First-principles data

Task: estimate the GGA-PBEsol result for Cu2InBSe4 (space group I-4).
Answer: Wulff-shape surface energy Σγ_hkl A_hkl/ΣA_hkl 0.368 J/m^2, Wulff area ratio A_{hkl}/A_total for the dominant form 50 %, flatness of the minimum-surface-energy crystal shape 1, crystal elongation from the Wulff construction 1.2, equilibrium crystal shape (ECS) sphericity Ψ 0.92 and E_form (5 nm NP) -0.181 eV/atom

Task: estimate the r²SCAN result for Zr4CN (space group C2/m).
Answer: Wulff-shape surface energy Σγ_hkl A_hkl/ΣA_hkl 1.71 J/m^2, flatness of the minimum-surface-energy crystal shape 1.131, crystal elongation from the Wulff construction 1.04, equilibrium crystal shape (ECS) sphericity Ψ 0.89 and E_form (5 nm NP) -0.780 eV/atom

Task: estimate the r²SCAN result for Na3Au2Sn (space group Fd-3m).
Answer: Wulff-shape surface energy Σγ_hkl A_hkl/ΣA_hkl 0.38 J/m^2, flatness of the minimum-surface-energy crystal shape 1, crystal elongation from the Wulff construction 1, equilibrium crystal shape (ECS) sphericity Ψ 0.90 and E_form (5 nm NP) -0.206 eV/atom

Task: estimate the GGA-PBEsol result for Ti5In2O2 (space group Imma).
Answer: Wulff-shape surface energy Σγ_hkl A_hkl/ΣA_hkl 1.51 J/m^2, Wulff area ratio A_{hkl}/A_total for the dominant form 26 %, flatness of the minimum-surface-energy crystal shape 1.03, crystal elongation from the Wulff construction 1.13, equilibrium crystal shape (ECS) sphericity Ψ 0.95 and E_form (5 nm NP) -1.092 eV/atom

Task: estimate the r2SCAN+rVV10 result for Fe4Ni (space group R-3m).
Answer: Wulff-shape surface energy Σγ_hkl A_hkl/ΣA_hkl 2.80 J/m^2, flatness of the minimum-surface-energy crystal shape 1, crystal elongation from the Wulff construction 1.01, equilibrium crystal shape (ECS) sphericity Ψ 0.98 and E_form (5 nm NP) 0.212 eV/atom

Task: estimate the r²SCAN result for CrB-type NiB.
Answer: Wulff-shape surface energy Σγ_hkl A_hkl/ΣA_hkl 1.81 J/m^2, Wulff area ratio A_{hkl}/A_total for the dominant form 57 %, flatness of the minimum-surface-energy crystal shape 1.08, crystal elongation from the Wulff construction 1.12, equilibrium crystal shape (ECS) sphericity Ψ 0.92 and E_form (5 nm NP) -0.128 eV/atom

Task: estimate the r2SCAN+rVV10 result for ScTiP (space group Pnma).
Answer: Wulff-shape surface energy Σγ_hkl A_hkl/ΣA_hkl 1.85 J/m^2, Wulff area ratio A_{hkl}/A_total for the dominant form 31 %, flatness of the minimum-surface-energy crystal shape 1.064, crystal elongation from the Wulff construction 1, equilibrium crystal shape (ECS) sphericity Ψ 0.96 and E_form (5 nm NP) -1.001 eV/atom

Q: What does r2SCAN+rVV10 give for Sc5O2 (space group C2/m)?
A: The Wulff-shape surface energy Σγ_hkl A_hkl/ΣA_hkl is 1.43 J/m^2, the Wulff area ratio A_{hkl}/A_total for the dominant form is 32 %, the flatness of the minimum-surface-energy crystal shape is 1.053, the crystal elongation from the Wulff construction is 1, the equilibrium crystal shape (ECS) sphericity Ψ is 0.93 and the E_form (5 nm NP) is -1.622 eV/atom.